At the r2SCAN + SOC level, electrons in Zr2TiPd4Sb4 (space group I-42m) (remark: The undoped crystal's own electrons and holes change the coefficient by 10 μV/K or more up to 10¹⁸ per cm³ at 600 K and up to 10¹⁹ at 900 K, and the second set's often at heavier doping and lower temperature too. Those values hang on the gap, and on giving electrons and holes the same relaxation time. HSE06 gives these bands a gap of 0.79 eV) shows a thermopower at 300 K for a doping level of 1e+18 cm⁻³ of -566 uV/K, a thermopower at 300 K for a doping level of 1e+19 cm⁻³ of -372 uV/K, a thermopower at 300 K for a doping level of 1e+20 cm⁻³ of -198 uV/K and a thermopower at 300 K for a doping level of 1e+21 cm⁻³ of -78 uV/K.
According to r2SCAN + SOC, electrons in beta-SnSe (space group Cmcm) (remark: The undoped crystal's own electrons and holes change the coefficient by 10 μV/K or more up to 10¹⁹ per cm³ at 600 K and up to 10¹⁹ at 900 K, and the second set's often at heavier doping and lower temperature too. Those values, of which some even have their sign reversed, hang on the gap, and on giving electrons and holes the same relaxation time. r2SCAN usually makes a gap too narrow. HSE06 gives these bands a gap of 0.45 eV) has a thermopower at 300 K for a doping level of 1e+18 cm⁻³ of -386 uV/K, a thermopower at 300 K for a doping level of 1e+19 cm⁻³ of -196 uV/K and a thermopower at 300 K for a doping level of 1e+20 cm⁻³ of -56 uV/K.
At the r2SCAN + SOC level, holes in monoclinic BBaNaO3 (space group C2/m) (remark: The holes are so heavy that they may hop rather than move in bands, which the calculation assumes) shows a thermopower at 300 K for a doping level of 1e+18 cm⁻³ of 719 uV/K, a thermopower at 300 K for a doping level of 1e+19 cm⁻³ of 520 uV/K, a thermopower at 300 K for a doping level of 1e+20 cm⁻³ of 324 uV/K and a thermopower at 300 K for a doping level of 1e+21 cm⁻³ of 145 uV/K.
According to r2SCAN + SOC, electrons in rhombohedral ClF6Na3Sn2 (space group R-3c) has a thermopower at 300 K for a doping level of 1e+18 cm⁻³ of -593 uV/K, a thermopower at 300 K for a doping level of 1e+19 cm⁻³ of -394 uV/K, a thermopower at 300 K for a doping level of 1e+20 cm⁻³ of -197 uV/K and a thermopower at 300 K for a doping level of 1e+21 cm⁻³ of -48 uV/K.